{"formula": "CsRbGeBr4", "sg": "I4mm, tetragonal", "case": "ε_biax = -2% in the (110) plane", "xc": "r2SCAN", "mean atomic volume [Å^3/atom]": 37.1}
{"formula": "Pd3Ge2", "sg": "P-3m1, trigonal", "xc": "WC", "D(E) averaged from about 0.2 eV below to about 0.2 eV above EF [states/eV per atom]": 0.587}
{"formula": "ScCu3In2O6", "sg": "P-3m1, trigonal", "xc": "rev-vdW-DF2", "remark": "doubtful: it includes the strain energy of another functional's geometry", "E_f [eV per atom]": -1.70}
{"formula": "MAX-phase V2CGa", "xc": "PBEsol", "D(E) averaged from about 0.2 eV below to about 0.2 eV above EF [states/eV per atom]": 0.559}